| crystal | method | remark | result |
|---|---|---|---|
| TiN(001) on La2SiO5(100) (X1 oxyorthosilicate structure) | r2SCAN+rVV10 with HSE06 band edges | - | n-type SBH 1.75 eV |
| a-Al0.5Si0.5O1.07N0.46/GaN interface | r2SCAN with hybrid band edges | a learned potential made the glass; this method failed a lab check: barrier for electrons | conduction band discontinuity (insulator relative to the semiconductor) 2.84 eV |
| tetragonal Nb4O5 (201) on top of trigonal MgAl2C2 (0001) | r2SCAN+rVV10 with HSE06 band edges | this method failed a lab check: a barrier's change between two metals on one substrate | n-type SBH 1.53 eV; p-type SBH 0.992 eV |
| P4/mmm FePt(001) on Pm-3m BaSnO3(100) | r2SCAN+rVV10 with HSE06 band edges | this method failed a lab check: a barrier's change between two metals on one substrate | n-type SBH -0.552 eV; p-type SBH 3.14 eV |
| SiGe (100) contacted by Ir2Si | r2SCAN with HSE06 band edges | - | n-type SBH 0.772 eV; p-type SBH 0.262 eV |
| cubic TaC (100) on top of mullite-type Bi2Al4O9 (010) | r2SCAN+rVV10 with HSE06 band edges | this method failed a lab check: a barrier's change between two metals on one substrate | n-type SBH 0.770 eV; p-type SBH 3.09 eV |
| face-centered cubic Ag (110) on top of monoclinic LaTaO4 (100) | r2SCAN+rVV10 with HSE06 band edges | this method failed a lab check: a barrier's change between two metals on one substrate | n-type SBH 1.24 eV; p-type SBH 3.75 eV |
| orthorhombic RuB2 (100) on top of trigonal TiS2 (0001) | r2SCAN+rVV10 with HSE06 band edges | this method failed a lab check: a barrier's change between two metals on one substrate | n-type SBH 0.231 eV; p-type SBH 0.383 eV |